First-principles data

The (201) surface of Cr6GaGe in Pm-3 was studied in r²SCAN, where its workfunction equals 4.5 eV.